Simulation summary

DFT (r2SCAN) gives orthorhombic Zr2Ge3 (Pmmn, No. 59) an E_f of -0.72 eV per atom. DFT (r2SCAN) predicts that Na4CdNiO3 (P4/mmm) has a volume per atom of 14.8 Å³/atom. DFT (r2SCAN) predicts that tetragonal Ni4LaCa7Li4N8 (P-4, No. 81) has an E_f of -0.78 eV per atom. DFT (r2SCAN) predicts that rhombohedral CuEuO2 (R-3m, No. 166) has an E_f of -2.19 eV per atom.